First-principles data

- amorphous SiO2 surface model (OH coverage = 4.1 nm⁻²), band of the Si-O stretch of OH bonded to Si (mixed with the motion of the slab's own bonds; bend of OH bonded to Si; the higher in wavenumber of 2 such; one mode per cell) at the reacting site after the step O-H* + O-Si(nPr)Cl2* → (O)2Si(nPr)Cl* + HCl (earlier: Si(nPr)Cl3 binds at O-H and loses Cl as HCl), cell area 1.5 nm²: rev-vdW-DF2 (remark: not checked against measurements; one small patch, and a learned potential made the glass; the product may have lower forms) per-cell infrared absorption intensity for light polarized normal to the surface 110 km/mol
- β-gallium oxide (#12), substitutional Au impurity at the Ga site, Ga sublattice position coordinated by 6 O atoms, mean separation 2.00 Å, total spin magnetization 0 μB (charge state +2), 1 μB (charge state +1): HSE06 + one-dimensional multiphonon theory (remark: the host also self-traps holes; the repulsion is overstated; such values missed their lab check badly, and real capture can be far faster) hole capture cross section by direct multiphonon emission at 300 K for the defect in charge state +1 3.6e-20 cm², hole capture cross section by direct multiphonon emission at 150 K for the defect in charge state +1 1.3e-21 cm², hole capture cross section by direct multiphonon emission at 450 K for the defect in charge state +1 1.6e-19 cm², nonradiative hole capture coefficient at 300 K, direct multiphonon emission, for a centre initially in charge state +1 2.2e-13 cm³/s, Ea(σp) near 300 K, q = +1 before capture 0.10 eV